DFT results

Crystal, Space group, System, Theory, Remark, Result
diamond cubic Si, Fd-3m, "interstitial F next to interstitial O, charge -1, Cs symmetry, local vibrational mode: the 2nd highest of 2", r²SCAN, -, "harm. freq. 668 1/cm; harmonic vibrational frequency (64-site supercell, single k-point) 669 1/cm; harmonic vibrational frequency with ¹⁸O substituted for ¹⁶O at the defect O atom 657 1/cm"
alpha-quartz SiO2, P3221, "C on Si's site next to Ga on Si's site, charge -1, C1 symmetry, local vibrational mode: the 2nd highest of 5, in a phonon gap", r²SCAN, "its lab check passed, but had no case like this", harm. freq. 971 1/cm; harmonic vibrational wavenumber after ¹²C → ¹³C isotopic substitution of the defect's C 958 1/cm